Simulation summary

crystal	symmetry	system	functional	result
trigonal In₃NSb₂	P3m1	-	r2SCAN	DOS near E_F (about ±0.2 eV) 0.208 states/eV per atom
orthorhombic Mg₃HgAg₂Y₃	Amm2	-	r2SCAN	DOS near E_F (about ±0.2 eV) 0.971 states/eV per atom
monoclinic Mo₂W₃Ta	Cm	-3% uniaxial strain along [010]	r2SCAN	DOS near E_F (about ±0.2 eV) 0.379 states/eV per atom; E_strain 16.06 meV atom⁻¹; σ_uniaxial (tensile > 0) -10.28 GPa
monoclinic Co₂LiO₄	P2/m	-	PBE	DOS near E_F (about ±0.2 eV) 0.553 states/eV per atom; spin polarisation of the electronic states near the Fermi level -89.38 %; largest local spin magnetic moment μ_spin 0.442 μB
tetragonal V₂InLiO₆	P4/mmm	-	PBEsol	DOS near E_F (about ±0.2 eV) 0.393 states/eV per atom
monoclinic PtPd₃Ge₂Si₂	Pm	-	LDA	DOS near E_F (about ±0.2 eV) 0.263 states/eV per atom
tetragonal GeBiInSe₄	I4̄m2	-	LAK	DOS near E_F (about ±0.2 eV) 0.123 states/eV per atom
tetragonal ditungsten nitride (W₂N)	I4₁/amd	-	PBE	DOS near E_F (about ±0.2 eV) 0.573 states/eV per atom
hexagonal CdSiN₂	P6̄m2	-	PBEsol	DOS near E_F (about ±0.2 eV) 0.429 states/eV per atom; Fermi-surface average of v_F 4.220 10⁵ m/s
vanadium aluminum carbide MAX phase	-	+3% uniaxial strain along [0001]	PBE	DOS near E_F (about ±0.2 eV) 0.570 states/eV per atom
orthorhombic Zn₃PAs	Pmm2	on the lattice of Zn3PSb	PBEsol	DOS near E_F (about ±0.2 eV) 0.158 states/eV per atom
cubic perovskite NbSrO₃	-	+2% uniaxial strain along [001]	revTPSS	DOS near E_F (about ±0.2 eV) 0.238 states/eV per atom
Ca2PtZn	Amm2	+1.6% uniaxial strain along [010]	LAK	DOS near E_F (about ±0.2 eV) 0.515 states/eV per atom; Fermi-surface average of v_F 5.255 10⁵ m/s
monoclinic LiO₈	C2/m	+2% biaxial strain in the (001) plane, other dimensions held	PBE+D3(BJ)	DOS near E_F (about ±0.2 eV) 0.407 states/eV per atom; E_strain 1.373 meV atom⁻¹; avg. in-plane stress (+ = tension) 1.659 GPa
cubic zirconium mononitride (ZrN)	Fm3̄m	at 10 GPa	revPBE	DOS near E_F (about ±0.2 eV) 0.326 states/eV per atom; Fermi-surface average of v_F 10.34 10⁵ m/s
ordered TiCl₁.₅Br₁.₅	-	freestanding sheet	PBEsol	DOS near E_F (about ±0.2 eV) 0.451 states/eV per atom; spin polarisation of the electronic states near the Fermi level 99.59 %; largest local spin magnetic moment μ_spin 0.728 μB